With r²SCAN, we obtain for NaPTeO₅ (101̄) (P1̄, No. 2) (outermost layer Na, subsurface O) an outward relaxation of surface Na atoms relative to the slab center of -0.31 Å.

With r²SCAN, we obtain for Y₅Ge₃C (101̄0) (P6₃/mcm, No. 193) (outermost layer Ge, subsurface Y) an outward relaxation of surface Ge atoms relative to the slab center of -0.15 Å.

With r²SCAN, we obtain for the (001) surface of LuCoC (P42/mmc) (ending in half a plane of Lu over CoC) an outward relaxation of surface Lu atoms relative to the slab center of -0.25 Å.

Calculations on ScCrC₂ (0001) (P6₃/mmc, No. 194) (outermost layer a half layer of Sc, subsurface C) with r²SCAN yield an outward relaxation of surface Sc atoms relative to the slab center of 0.00 Å.